DFT results

formula & symmetry & method & depth of the in-gap state of the self-trapped hole [eV] & self-trapping energy E$_{ST}$ of a hole [eV] \\
\hline
As2 Cd5 Cl6 Mg1 & P$\bar{3}$m1 & r²SCAN+rVV10 & 1.08 & 0.45 \\